With r²SCAN, we obtain for La$_{2}$Ni$_{3}$PdGa$_{4}$ (P-4m2) a field gradient Vzz (La) of -2.50 ×10²¹ V/m², a field gradient's asymmetry (La) of 0.90, a quadrupole coupling size (La) of 12.5 MHz, a highest NQR line (La) of 2.43 MHz, a field gradient Vzz (Pd) of 9.10 ×10²¹ V/m² and a field gradient's asymmetry (Pd) of 0.00.
Calculations on Pd$_{12}$Ag$_{3}$Al (P4/mmm) with r²SCAN yield a field gradient Vzz (Al) of -0.48 ×10²¹ V/m², a field gradient's asymmetry (Al) of 0.00, a quadrupole coupling size (Al) of 1.69 MHz and a highest NQR line (Al) of 0.507 MHz.